{"compound": "unsupported (001) nanosheet comprising 6 cationic layers of t-HfO2 (P42/nmc)", "system": "2 adsorbed HF per face per 25 Å² surface unit cell, indices based on a 3.6 × 3.6 × 5.2 Å unit cell", "method": "r2SCAN on r2SCAN+rVV10 geometries", "remark": "not checked against measurements; it may have no barrier to the lower form; only metastable", "surface energy (mean of both faces, relative to the crystal and free HF at 0 K) [J/m²]": -0.63, "energy relative to the bulk monoclinic (P21/c) phase and free HF at 0 K [meV per cation]": -20.1, "energy change from the bare film (per HF taken up, negative if favorable) [eV]": -1.681}